## ZnCo$_2$Si(110) surface in P4/mmm, film thickness 3.8 Å
HSE06 results
remark: doubtful: it includes the strain energy of another functional's geometry
surface energy: 2.18 J m-2

## Mn7CdO12 in Im-3, neutral Mn vacancy (4-fold site), 40-atom cell
r2SCAN results
average outward breathing displacement of the defect's nearest neighbours: 0.178 Å
maximum change in position of a host atom: 0.277 Å

## NbSc$_2$LiO$_6$ in R3, point defect $\mathrm{W_{Nb}}$, 1 out of 4
HISS results
remark: doubtful: differences from other cells or methods may come from unequal k-meshes, smearings or other settings
largest on-site spin moment: 0.479 μB

## AlCuAg$_2$Sc$_4$ in R-3m, neutral point defect $\mathrm{Ag_{Sc}}$ (8-fold site), 32-atom supercell, elemental reference states
PBEsol results
defect formation energy: 0.79 eV